Computed values

Crystal & System & Method & Remark & Fermi-referenced Mo 3d5/2 XPS binding energy calibrated to a single measured peak [eV] & XPS chemical shift of Mo 3d5/2 from the substrate component [eV] \\
\hline
pristine Mo(110) & surface Mo atom (bonded to 10 Mo, and to 2 C of the adsorbate; 0.2 Å above the adsorbate-free surface's top heavy atom) beside intact adsorbed pyrrole, coverage = 0.89/nm2 & RPBE ΔSCF on r2SCAN+rVV10 geometries & its lab check passed, but had no case like this & 227.94 & 0.05 \\